First-principles data

Within DFT (r2SCAN), fcc Ir(100) with one adsorbed H atom per cell (118 Å² surface cell) is found to have a mean length of the Ir–H bonds joining the added atoms to the substrate of 1.79 Å.